First-principles data

| formula | space group | case | functional | remark | result |
|---|---|---|---|---|---|
| trigonal Sn3Ge5Si4 | P3m1 | - | rSCAN | - | theoretical energy gap between occupied and unoccupied states 0.000 eV |
| 3R-MoS2 | - | neutral Va_S center (site 1 of 2), under +1.5% of biaxial strain in the (0001) plane, 36-atom cell | HSE06@PBE | - | theoretical energy gap between occupied and unoccupied states 0.707 eV |
| SiGe | P3m1 | neutral Ge-on-Si antisite (site 4 of 4), 32-atom cell | GFN1-xTB (tight binding) | - | theoretical energy gap between occupied and unoccupied states 0.000 eV |
| monoclinic Cd2Hg2Se3Te | Pm | - | DFT (r2SCAN) | - | theoretical energy gap between occupied and unoccupied states 0.064 eV |
| HfGeZrTiO8 | Pm | N substituting for O (next to 1 Hf and 2 Ti), 12.5% N | hybrid DFT (HSE06) | - | theoretical energy gap between occupied and unoccupied states 2.219 eV; net spin magnetization integrated over the cell 1 Bohr magnetons; maximum local spin moment 0.573 Bohr magnetons |
| tetragonal KHF2 | - | S_F center, 1 in 16 | DFT (r2SCAN) | doubtful | theoretical energy gap between occupied and unoccupied states 1.188 eV |
| trigonal InGa4AlAs6 | P3m1 | S_As center (site 5 of 6), 4.17% S | revPBE+D3(BJ) | - | theoretical energy gap between occupied and unoccupied states 0.000 eV |
| monoclinic ordered InP0.6Sb0.4 | Cm | As_P center (site 1 of 2), 1 in 9 | DFT (PBEsol) | - | theoretical energy gap between occupied and unoccupied states 0.000 eV |